Formula & System & Functional & Remark & Result \\
\hline
bare Mo(110) surface & reaction [C8H17O3P]H* + MoCl5 → [C8H17O3P]MoCl4* + HCl at a full inhibitor layer of octylphosphonic acid (bound by OctPO3H2 → PC8H18O3* + ½ H2; 5.9 per nm²), less one molecule per cell,, in-plane cell area 1.54 nm², pressure of the gas 10 Pa & transition-state theory on rev-vdW-DF2//r2SCAN+rVV10 & not checked against measurements; a higher saddle may lie on the way; each molecule is taken to wait as the bound ion; from a constrained structure, not a true saddle; the adsorbed precursor is ionized, so this holds only at about one per cell; the reference layer relaxed to a lower form; with estimated vibrations & Arrhenius activation energy of the reaction from the adsorbed state (400 °C) 1.63 eV; log10 of the rate constant of the reaction from the adsorbed state in s⁻¹ (400 °C) -0.2 \\
amorphous HfO$_2$ film surface with an areal OH density of 6.7/nm² & reaction O-[C3H9Si]* + ZnEt2 → O-ZnEt* + [C3H9Si]Et (ZnEt2 = diethylzinc) at a full inhibitor layer of (dimethylamino)trimethylsilane (bound by SiMe3(NMe2) + H* → SiC3H9* + C2H7N; 2.5 per nm²), less one molecule per cell,, slab cell with a surface area of 1.19 nm² & r2SCAN+rVV10 & one patch of a glass that a learned potential made & Bader charge of the reacting O atom at the transition state -1.46 e; Bader charge of the reacting Si atom at the transition state 2.89 e; Bader charge of the reacting Zn atom at the transition state 1.05 e; Bader charge of the reacting C atom at the transition state -0.46 e \\
bare Ru(0001) & tris(acetylacetonato)ruthenium adsorbed on a full inhibitor layer of bis(dimethylamino)dimethylsilane (bound by SiMe2(NMe2)2 → SiC6H17N2* + ½ H2; 1.9 per nm²), less one molecule per cell,, 1.57 nm² cell, gas at 10 Pa & transition-state theory on r2SCAN+rVV10 & not checked against measurements; it binds more strongly between the inhibitors; rates may be too high at low temperature; with estimated vibrations & log10 of the equilibrium fractional coverage by the intact molecule, ignoring reactions (250 °C) -3.8 \\
bare TiN(100) & reaction [C4H9S]* + CCTBA → [C4H9S]Co2(CO)5(C6H10)* + CO (CCTBA = dicobalt hexacarbonyl tert-butylacetylene) at a full inhibitor layer of butanethiol (bound by BuSH → C4H9S* + ½ H2; 5.6 per nm²), 1.78 nm² cell, gas at 10 Pa & transition-state theory on optB88-vdW//r2SCAN+rVV10 & not checked against measurements; from a constrained structure, not a true saddle; the reference layer relaxed to a lower form; with estimated vibrations & log10 of the reaction probability per collision (250 °C) -60.0 \\
a-Si$_3$N$_4$ with 4.3 NH$_2$/nm² and 4.3 NH/nm² & tetrakis(dimethylamido)hafnium adsorbed on a full inhibitor layer of octylphosphonic acid (bound by OctPO3H2 + NH2* → PC8H18O3* + NH3; 4.3 per nm²), less one molecule per cell,, slab cell with a surface area of 1.16 nm² & transition-state theory on ωB97M-V//r2SCAN+rVV10 & not checked against measurements; one patch of a glass that a learned potential made; the reference layer relaxed to a lower form; the slab has a lower form; with estimated vibrations & log10 of the rate constant of molecular desorption in s⁻¹ (150 °C) 11.3; log10 of the rate constant of molecular desorption in s⁻¹ (250 °C) 12.9 \\
amorphous SiO2 with 4.1 OH per nm² & reaction O-H* + AlH3(NMe3) → O-AlH2(NMe3)* + H2 (AlH3(NMe3) = trihydrido(trimethylamine)aluminium) at a full inhibitor layer of (dimethylamino)trimethylsilane (bound by SiMe3(NMe2) + H* → SiC3H9* + C2H7N; 2.8 per nm²), less one molecule per cell,, 1.45 nm² cell, gas at 10 Pa & transition-state theory on rev-vdW-DF2//r2SCAN+rVV10 & not checked against measurements; one patch of a glass that a learned potential made; the slab has a lower form; with estimated vibrations & log10 of the rate constant of the reaction from the adsorbed state in s⁻¹ (250 °C) 3.8 \\
clean NiSi(010) (Pnma setting, b the shortest axis) & tetrakis(dimethylamido)hafnium adsorbed, in-plane cell area 1.13 nm², pressure of the gas 10 Pa & transition-state theory on r2SCAN+rVV10 & not checked against measurements; crowded by its periodic images; the slab has a lower form & log10 of the equilibrium fractional coverage by the intact molecule, ignoring reactions (250 °C) 0.0 \\
TiN(111) bearing a full monolayer of O on the next N sites, one third of them capped with H, vs. amorphous SiO$_2$ at 4.1 OH/nm² & initial uptake of methoxo(methyl)bis(methylcyclopentadienyl)hafnium with no inhibitor, partial pressure of the precursor: 10 Pa & transition-state theory on r2SCAN+rVV10 (no better than guessing on published processes) & this method missed its lab check on sticking probabilities; first steps on ideal surfaces, not a film's selectivity; one patch of a glass that a learned potential made; the reference surface relaxed to a lower form; the slab has a lower form; this approach missed its lab check on selectivity; uptake on oxidised TiN may be too low & log10 of the uptake rate on oxidised TiN over that on SiO2 (150 °C) -4.3; log10 of the uptake rate on oxidised TiN over that on SiO2 (250 °C) -4.2; log10 of the uptake rate on oxidised TiN over that on SiO2 (350 °C) -3.6 \\
clean (110) surface of NiAl & reaction Hf(NMe2)4 → C8H23HfN4* + H* (by C-H scission; Hf(NMe2)4 = tetrakis(dimethylamido)hafnium) at a full inhibitor layer of butanethiol (bound by BuSH → C4H9S* + ½ H2; 6.5 per nm²), slab cell with a surface area of 0.92 nm² & r2SCAN+rVV10 & not checked against measurements; a surface atom is drawn up, over an unknown barrier; crowded by its periodic images; from a constrained structure, not a true saddle; the inhibitors move aside, over an unknown barrier & activation barrier (from the adsorbed state) 6.93 eV \\
amorphous MoO$_3$ with 4.1 OH/nm² (model of the native oxide on Mo) & reaction C6H11* + H2 → C6H12 + H* at a full inhibitor layer of 3-hexyne (bound by hexyne + H* → C6H11*; 2.7 per nm²), slab cell with a surface area of 1.46 nm² & optB88-vdW//r2SCAN+rVV10 & r2SCAN+rVV10 missed its lab check on layers' densities and losses; one patch of a glass that a learned potential made & activation barrier (from the adsorbed state) 1.72 eV; transition-state energy (relative to the separated reactants) 1.57 eV; reaction energy (from the separated reactants to the separated products) 0.18 eV \\
amorphous Al$_2$O$_3$ film surface with an areal OH density of 7.2/nm² & reaction O-H* + SiH2Cl2 → O-SiH2Cl* + HCl, in-plane cell area 1.11 nm², pressure of the gas 10 Pa & transition-state theory on ωB97M-V//r2SCAN+rVV10 & r2SCAN+rVV10 missed its lab check on sticking probabilities; a lower path may exist; an adduct forms first, over the path's highest saddle; one patch of a glass that a learned potential made; other bonds change too; the saddle covers only part of the step; the slab has a lower form & log10 of the reaction probability per collision (250 °C) -1.2 \\
amorphous WO3 with 4.1 OH per nm² (a model of tungsten's native oxide) & reaction O-H* + Ru(EtCp)(dmpd) → O-Ru(dmpd)* + EtCpH (Ru(EtCp)(dmpd) = (2,4-dimethylpentadienyl)(ethylcyclopentadienyl)ruthenium), 1.46 nm² cell & r2SCAN+rVV10 & this method missed its lab check on barriers; one patch of a glass that a learned potential made & activation barrier (from the adsorbed state) 0.77 eV; transition-state energy (relative to the separated reactants) -0.33 eV \\
product state of O-H* + Ru(cymene)(chd) → O-Ru(cymene)(chd·H)* on amorphous TiO$_2$ with 4.1 OH per nm² & H2 adsorbed, in-plane cell area 1.46 nm², pressure of the gas 10 Pa & transition-state theory on optB88-vdW//r2SCAN+rVV10 & not checked against measurements; one patch of a glass that a learned potential made & log10 of the equilibrium fractional coverage by the intact molecule, ignoring reactions (250 °C) -7.6 \\
bare Cu(111) surface & reaction [C6H6N]* + Ir(MeCp)(chd) → MeCp* + [C6H6N]Ir(chd) (Ir(MeCp)(chd) = (1,3-cyclohexadiene)(methylcyclopentadienyl)iridium) at a full inhibitor layer of aniline (bound by aniline → C6H6N* + ½ H2; 5.4 per nm²), less one molecule per cell,, in-plane cell area 1.48 nm², pressure of the gas 10 Pa & transition-state theory on rev-vdW-DF2//r2SCAN+rVV10 & not checked against measurements; an inhibitor lifts off the surface, over an unknown barrier; from a constrained structure, not a true saddle; includes a rearrangement of the surface; the products lie above the transition state; the top may be a constrained point on the way into the layer; with estimated vibrations & log10 of the net rate per site in s⁻¹, ignoring competing reactions (150 °C) -24.1; log10 of the net rate per site in s⁻¹, ignoring competing reactions (250 °C) -19.1; log10 of the net rate per site in s⁻¹, ignoring competing reactions (350 °C) -15.9 \\
bare W(110) & (cyclopentadienyl)tris(dimethylamido)hafnium adsorbed on a full inhibitor layer of benzenethiol (bound by PhSH → C6H5S* + ½ H2; 2.0 per nm²), 1.48 nm² cell & optB88-vdW//r2SCAN+rVV10 & not checked against measurements & molecular adsorption energy (negative if bound) -1.04 eV \\
amorphous RuO$_2$ film on Ru(0001) bearing 3.8 OH/nm² (model of the native oxide on Ru) & reaction O-H* + HfCpCl3 → O-HfCl3* + CpH (HfCpCl3 = trichloro(cyclopentadienyl)hafnium), slab cell with a surface area of 1.57 nm² & RPBE//r2SCAN+rVV10 & not checked against measurements; its electronic state is in doubt; one patch of a glass that a learned potential made & reaction energy (from the separated reactants to the adsorbed products) 0.86 eV; reaction energy (from the separated reactants to the separated products) 0.54 eV; desorption energy of the gaseous product -0.32 eV \\
hydroxylated rutile SnO2(110), with 4.7 terminal OH and 4.7 bridging OH per nm² & reaction O-H* + MoOCl4 → O-MoOCl3* + HCl, 1.29 nm² cell & rev-vdW-DF2//r2SCAN+rVV10 & not checked against measurements; other bonds change too; sensitive to the slab's thickness & reaction energy (from the separated reactants to the adsorbed products) -0.50 eV; reaction energy (from the separated reactants to the separated products) -0.06 eV; desorption energy of the gaseous product 0.44 eV \\
Si(100)-(2×1):NH$_2$,H (one pair per dimer, NH$_2$ confined to one side of the dimer row) & reaction MoOCl4 → MoCl4* + O*, slab cell with a surface area of 1.18 nm² & HSE06-D3(BJ)//r2SCAN+rVV10 & r2SCAN+rVV10 missed its lab check on barriers & transition-state energy (relative to the separated reactants) -0.84 eV \\
bare CoSi2(111), ending in a Si-Co-Si trilayer & reaction Ru(tmm)(CO)3 → Ru(tmm)(CO)2* + CO* (Ru(tmm)(CO)3 = tricarbonyl(trimethylenemethane)ruthenium) at a full inhibitor layer of (dimethylamino)trimethylsilane (bound by SiMe3(NMe2) → SiC5H14N* + H*; 2.7 per nm²), less one molecule per cell,, 1.10 nm² cell & r2SCAN+rVV10 & not checked against measurements; the top may be a constrained point on the way into the layer & transition-state energy (relative to the separated reactants) 0.32 eV; shift of the transition-state energy by the inhibitor (inhibited less uninhibited surface, each at its best site) 2.32 eV \\
bare Ru(0001) versus amorphous Si2N2O with 1.7 NH2, 3.4 OH and 3.4 NH per nm² & initial uptake of bis(cyclopentadienyl)ruthenium with no inhibitor, precursor at 10 Pa & transition-state theory on r2SCAN+rVV10 (no better than guessing on published processes) & this method missed its lab check on sticking probabilities; first steps on ideal surfaces, not a film's selectivity; one patch of a glass that a learned potential made; the slab has a lower form; this approach missed its lab check on selectivity; uptake on Ru(0001) may be too high & log10 of the uptake rate on Ru(0001) over that on Si2N2O (250 °C) 21.0; log10 of the uptake rate on Ru(0001) over that on Si2N2O (350 °C) 17.4 \\
bare Pt(111) & reaction Ru(tmm)(CO)3 → Ru(tmm)(CO)2* + CO* (Ru(tmm)(CO)3 = tricarbonyl(trimethylenemethane)ruthenium) at a full inhibitor layer of pyridine (bound by pyridine → C5H4N* + ½ H2; 4.2 per nm²), 1.67 nm² cell & r2SCAN+rVV10 & an unconfirmed saddle & reacting Ru-C distance at the transition state 3.59 Å; reacting C-Pt distance at the transition state 4.20 Å \\
AlN(0001), with NH2 on three in four of the top Al atoms and NH3 on the rest, carrying the product of Ru(chd)(CO)3 → Ru(chd)(CO)2* + CO & reaction Ru(chd)(CO)2* + H2 → RuH(CO)2(chd·H)*, slab cell with a surface area of 1.00 nm² & r2SCAN+rVV10 & the polar slab has an unscreened field; the surface rearranged as it relaxed & length of the new H-C bond in the product 1.16 Å; length of the new Ru-H bond in the product 1.66 Å \\
amorphous Ta$_2$O$_5$ film surface with an areal OH density of 4.7/nm² & MoCl5 adsorbed on a full inhibitor layer of trimethoxy(propyl)silane (bound by Si(nPr)(OMe)3 + H* → SiC5H13O2* + CH4O; 1.6 per nm²), slab cell with a surface area of 1.27 nm² & rev-vdW-DF2//r2SCAN+rVV10 & not checked against measurements; one patch of a glass that a learned potential made; the slab has a lower form & molecular adsorption energy (negative if bound) -1.01 eV \\
hydroxylated monoclinic ZrO2(-111), with 4.5 bridging OH per nm², carrying the product of Mo(C6H6)2 → Mo(C6H6)* + C6H6 & reaction Mo(C6H6)* + H2 → Mo(H2)* + C6H6 (with the co-reactant's H-H bond parted), slab cell with a surface area of 1.33 nm² & ωB97M-V//r2SCAN+rVV10 & not checked against measurements; the precursor's own reaction is doubtful & reaction energy (from the separated reactants to the separated products) 2.52 eV; reaction energy (from the separated reactants to the separated products, with the surface annealed) 1.88 eV \\
distorted bare cubic TaN(100) surface & tetrakis(dimethylamido)hafnium adsorbed, slab cell with a surface area of 1.54 nm² & rev-vdW-DF2//r2SCAN+rVV10 & not checked against measurements; a structure isn't fully relaxed; includes a rearrangement of the surface; its electronic state is in doubt; the ideal slab's distortion is peculiar to this cell & molecular adsorption energy (negative if bound) -3.40 eV \\
bare Co(0001) surface & reaction C2H3O2* + H2 → AcOH + H* at a full inhibitor layer of acetic acid (bound by AcOH → C2H3O2* + ½ H2; 6.8 per nm²), slab cell with a surface area of 1.47 nm² & optB88-vdW//r2SCAN+rVV10 & r2SCAN+rVV10 missed its lab check on layers' densities and losses; other bonds change too & reaction energy (from the separated reactants to the separated products) 0.53 eV; desorption energy of the gaseous product 0.64 eV \\
(0001) face of 4H-SiC with a single hydrogen atom on every outermost silicon & reaction Si-H* + Hf(NEtMe)4 → Si-NEtMe* + HfH(NEtMe)3 (Hf(NEtMe)4 = tetrakis(ethylmethylamido)hafnium), slab cell with a surface area of 1.56 nm² & optB88-vdW//r2SCAN+rVV10 & not checked against measurements; on the hexagonally stacked one of this polytype's two terraces; the gaseous product is hardly bound there & reaction energy (from the separated reactants to the adsorbed products) 1.64 eV \\
bare Ge(100) slab with buckled Ge–Ge dimers in p(2×2) periodicity & Si2H6 adsorbed, slab cell with a surface area of 1.28 nm² & transition-state theory on rev-vdW-DF2//r2SCAN+rVV10 & this method missed its lab check on desorption & Arrhenius activation energy of molecular desorption (250 °C) 0.38 eV; log10 of the rate constant of molecular desorption in s⁻¹ (150 °C) 11.0; log10 of the rate constant of molecular desorption in s⁻¹ (250 °C) 11.9; log10 of the rate constant of molecular desorption in s⁻¹ (350 °C) 12.5; log10 of the rate constant of molecular desorption in s⁻¹ (450 °C) 12.9 \\